hcp Sn / hybrid DFT (HSE06) / density of states within about 0.2 eV of the Fermi energy: 0.464 states/eV per atom / mean Fermi speed: 13.70 10⁵ m/s
ordered Mg<sub>0.25</sub>Zn<sub>0.75</sub>S (No. 121), S-site Se, 1 in every 16 substituted / hybrid DFT (HSE06) (remark: doubtful: it includes the strain energy of another functional's geometry) / ΔE<sub>sub</sub>: 0.24 eV
In<sub>3</sub>AgSb<sub>2</sub>Te<sub>2</sub> (No. 115), neutral In-on-Te antisite, 32-atom cell, chemical potentials of the pure elements / SevenNet-0 (machine-learned potential) / E<sub>f</sub>: 1.11 eV
YMnSiN, (100) film, about 7 Å thick (on the ordered crystal's own axes), with Co for the outermost Mn / DFT (LDA) / density of states within about 0.2 eV of the Fermi energy: 0.395 states/eV per atom / degree of spin polarisation around E<sub>F</sub>: -2.05 % / maximum local spin moment: 1.972 μ_B
Ni3InSn2 (P6/mmm), Pb substituting for In, 1 in 6 / optB86b-vdW / density of states within about 0.4 eV of the Fermi energy: 0.469 states/eV per atom
(001)-oriented Zr<sub>3</sub>Hf<sub>2</sub>C<sub>2</sub>N<sub>3</sub> surface (No. 139), film thickness 11.4 Å / PET-OMat-S (machine-learned potential) / E<sub>surf</sub>: 0.95 J/m²
Pb<sub>2</sub>Ti<sub>6</sub>O (No. 164), Pb-site Ge, 1 in every 6 substituted / DFT-PBEsol / ΔE<sub>sub</sub>: -1.10 eV
CsCl-type InRh (No. 221) / DFT (LDA) / density of states within about 0.4 eV of the Fermi energy: 0.516 states/eV per atom
AuBa<sub>2</sub>Si (No. 160) / DFT (r2SCAN) / density of states within about 0.2 eV of the Fermi energy: 0.646 states/eV per atom / mean Fermi speed: 3.324 10⁵ m/s
RhFeSe<sub>2</sub> (No. 115), 2D slab, 1 monolayer / r2SCAN+D3(BJ) / density of states within about 0.2 eV of the Fermi energy: 0.404 states/eV per atom
SnPb<sub>2</sub>S<sub>3</sub> (No. 59) / DFT-PBEsol / a-axis length: 4.126 Å / lattice constant b: 12.39 Å / cell length c: 5.882 Å / theoretical density: 6.950 g/cm^3 / mean NN distance: 2.843 Å / closest atom–atom distance: 2.749 Å
CuAl5 (P4/mmm), (101) surface, 10.9 Å film / vdW-DF3-opt2 (remark: doubtful) / density of states within about 0.2 eV of the Fermi energy: 0.366 states/eV per atom
(110)-oriented Si surface (No. 12), 10.8 Å film with H-terminated surfaces / hybrid DFT (HSE06) / CBM depth below vacuum: 3.21 eV
Nb2RuCo3 (P63/mmc) / DFT (r2SCAN) / density of states within about 0.4 eV of the Fermi energy: 1.148 states/eV per atom / degree of spin polarisation around E<sub>F</sub>: -14.78 % / maximum local spin moment: 1.594 μ_B
IrLa<sub>6</sub>P<sub>2</sub>Se<sub>3</sub> (No. 2), neutral La self-interstitial, 36-atom cell, chemical potentials of the pure elements / r2SCAN+SOC (remark: doubtful: it includes the strain energy of another functional's geometry) / E<sub>f</sub>: 3.19 eV
Y2Ni8InSnAl4 (C2/m) / DFT-PBEsol / atomic volume: 15.2 A^3/atom
(110)-oriented AlRu<sub>2</sub>Ti surface (No. 123), film thickness 6.4 Å / DFT (LDA) / workfunction: 4.90 eV
AlScY<sub>2</sub>O<sub>6</sub> (No. 148), Sc-site Pb, 1 in every 4 substituted / SevenNet-l3i5 (machine-learned potential) / ΔE<sub>sub</sub>: 8.17 eV
Pb<sub>4</sub>S<sub>2</sub>SeTe (No. 6) / hybrid DFT (HSE06) / calculated width of the largest electronic gap close to E<sub>F</sub>: 0.666 eV / calculated HOMO-LUMO gap: 0.666 eV
TaNiO<sub>4</sub> (No. 109), neutral interstitial H atom, calculated in a cell of 36 atoms / DFT (r2SCAN) (remark: doubtful: the cell isn't fully relaxed) / total spin magnetic moment of the cell: 7 μ_B / maximum local spin moment: 1.473 μ_B
Al<sub>9</sub>CoMo<sub>2</sub> (No. 1), neutral Al vacancy (site 5 of 5), calculated in a cell of 36 atoms / DFT-PBEsol / density of states within about 0.4 eV of the Fermi energy: 0.586 states/eV per atom
SnTiScN (No. 186), neutral Ti vacancy, calculated in a cell of 32 atoms / OFR2 / density of states within about 0.4 eV of the Fermi energy: 0.428 states/eV per atom
AlRu<sub>2</sub>Ce<sub>2</sub>, film, in (010) orientation,, roughly 10 angstroms thick / DFT (LDA) / density of states within about 0.2 eV of the Fermi energy: 2.692 states/eV per atom
(11-20)-oriented NiCoRu<sub>2</sub> surface (No. 187), film thickness 5.2 Å / DFT (r2SCAN) / density of states within about 0.2 eV of the Fermi energy: 1.383 states/eV per atom / degree of spin polarisation around E<sub>F</sub>: 3.40 % / maximum local spin moment: 2.019 μ_B
TlCu<sub>4</sub>S<sub>3</sub> (No. 123), neutral S-on-Tl antisite, calculated in a cell of 32 atoms / DFT (r2SCAN) / mean outward relaxation of the nearest neighbours around the defect: 0.033 Å / displacement d<sub>max</sub> of the most displaced host atom: 0.493 Å
Ni<sub>4</sub>Hf<sub>3</sub>Si<sub>4</sub> (No. 71) / r2SCAN-L / density of states within about 0.4 eV of the Fermi energy: 0.370 states/eV per atom
Ni<sub>4</sub>Pd<sub>3</sub> (No. 160), Ni-site Mn (site 4 of 4), Mn doping level: 25% / DFT (r2SCAN) / density of states within about 0.4 eV of the Fermi energy: 0.739 states/eV per atom / degree of spin polarisation around E<sub>F</sub>: -55.15 % / total spin magnetic moment of the cell: 7.263 μ_B / maximum local spin moment: 3.807 μ_B
InGa3AsPSb2 (I212121) / DFT-PBEsol / formation energy: -0.17 eV/atom
TiTa6W (Pm-3), Hf substituting for Ti, 1 in 4 / DFT (r2SCAN) / ΔE<sub>sub</sub>: 0.43 eV
alpha-WO<sub>3</sub> (No. 129), W-site Fe, Fe doping level: 25% / PBEsol+DMFT / maximum dynamically screened moment of a d shell in the paramagnetic state: 2.380 μ_B / maximum instantaneous local moment of a d shell: 2.735 μ_B
CoNiSi (Pnma), (001) surface, 3.5 Å film / HISS / density of states within about 0.2 eV of the Fermi energy: 0.282 states/eV per atom / degree of spin polarisation around E<sub>F</sub>: 8.18 % / maximum local spin moment: 1.793 μ_B
(110)-oriented RhIrFeSc surface (No. 216), film thickness 4.4 Å / DFT-PBEsol / workfunction: 3.96 eV